Computed values

Q: What does HSE06 give for a vacancy on the Si site near the interface of the HfO2/SiO2 layers on Si(110) (in Si, d = 2.8 Å from interface 1 (top Si(110) face/SiO2), site CN = 4 (Si)) (remark: one site in one model; one charge is only metastable; this method missed its lab check)?
A: The energy of the -1/-2 charge transition level above the valence-band maximum of silicon is 1.17 eV, the depth of the (-1/-2) transition level below the Si conduction band edge is -0.04 eV, the -1/-2 trap level above the valence band edge of amorphous SiO2 is 4.71 eV, the trap depth below the conduction band of amorphous SiO2, -1/-2 transition is 2.76 eV, the -1/-2 trap level above the valence band edge of amorphous HfO2 is 4.03 eV and the trap depth below the conduction band of amorphous HfO2, -1/-2 transition is 1.53 eV.

Task: estimate the HISS result for an H-decorated V_Si near the Si4O5N2/Si(001) interface (Si side of interface 1, d = 3.4 Å) (remark: one site in one model; the same calculation in HSE06 missed its lab check).
Answer: energy of the +1/0 charge transition level above the valence-band maximum of silicon 0.21 eV and energy of the 0/-1 charge transition level above the valence-band maximum of silicon 1.08 eV

Task: estimate the HSE06 result for an O vacancy near the interface of Al2O3/SiO2 on the Si(001) substrate (2.6 Å deep in a-SiO2 on the lower Si(001) face, interface 4, 2 Si neighbours) (remark: one site in one model; one charge is only metastable; the defect moves or rebonds away from this site; this method missed its lab check).
Answer: energy of the +2/0 charge transition level above the valence-band maximum of silicon -0.07 eV, depth of the (+2/0) transition level below the Si conduction band edge 1.20 eV, +2/0 trap level above the valence band edge of amorphous Al2O3 3.09 eV, trap depth below the conduction band of amorphous Al2O3, +2/0 transition 2.34 eV, +2/0 trap level above the valence band edge of amorphous SiO2 3.58 eV and trap depth below the conduction band of amorphous SiO2, +2/0 transition 3.89 eV

Q: What does HSE06 give for an interstitial H atom near the interface of a Si3N4 layer on Si(111) (amorphous Si3N4 layer, 1.3 Å away from interface 2, bonded to 1 nitrogen atom(s) when the charge is +1 and 1 when it is -1) (remark: one site in one model; its rebonding leaves an atom further out short of a bond; the H stays a proton, with its electrons on the stack's own atoms; this method missed its lab check)?
A: The energy of the +1/0 charge transition level above the valence-band maximum of silicon is 0.96 eV, the depth of the (+1/0) transition level below the Si conduction band edge is 0.17 eV, the +1/0 trap level above the valence band edge of amorphous Si3N4 is 2.27 eV and the trap depth below the conduction band of amorphous Si3N4, +1/0 transition is 2.17 eV.

Q: What does HSE06 give for N on Si's site near the interface of pseudomorphic Si0.75Ge0.25 on Si(001) (0.3 Å into the Si from interface 1, at a site bonded to 4 Si) (remark: one site in one model; this method missed its lab check)?
A: The energy of the 0/-1 charge transition level above the valence-band maximum of silicon is 0.88 eV and the depth of the (0/-1) transition level below the Si conduction band edge is 0.25 eV.

Task: estimate the r2SCAN result for an O vacancy with added 2 H near the interface of SiO2 on Si(001) (model 2) (a-SiO2 side of interface 1, d = 0.2 Å) (remark: one site in one model; one charge is only metastable; the same calculation in HSE06 missed its lab check).
Answer: energy of the +2/+1 charge transition level above the valence-band maximum of silicon -0.49 eV, energy of the +2/0 charge transition level above the valence-band maximum of silicon -1.21 eV and energy of the +1/0 charge transition level above the valence-band maximum of silicon -1.92 eV

Task: estimate the HSE06 result for an interstitial H atom near the interface of a Si2N2O layer on Si(001) (d = 0.5 Å into Si from interface 1, 1-fold Si coordination for q = +1, 1-fold for q = -1) (remark: one site in one model; a metastable level; not converged with the cell's size; this method missed its lab check).
Answer: energy of the 0/-1 charge transition level above the valence-band maximum of silicon 0.48 eV, depth of the (0/-1) transition level below the Si conduction band edge 0.64 eV, 0/-1 trap level above the valence band edge of amorphous Si2N2O 1.98 eV and trap depth below the conduction band of amorphous Si2N2O, 0/-1 transition 3.03 eV

Q: What does HISS give for substitutional Hf on the Si site near the Si(001) surface covered with HfO2 (8.1 Å into the Si from interface 2, the lower (001) face of Si against HfO2, at a site bonded to 4 Si) (remark: one site in one model; one charge is only metastable; includes a wider rearrangement of the stack; its depth differs with its charge)?
A: The energy of the +1/0 charge transition level above the valence-band maximum of silicon is -0.30 eV.

Q: What does TASK give for interstitial hydrogen near the interfaces of a ZrO2/SiO2 bilayer dielectric on Si(001) (0.7 Å into a-SiO2 from interface 2 (first SiO2-ZrO2 interface), bonded to 1 O for q = +1, to 1 Zr for q = -1) (remark: one site in one model; its depth differs with its charge; the same calculation in HSE06 missed its lab check)?
A: The energy of the +1/-1 charge transition level above the valence-band maximum of silicon is 0.25 eV.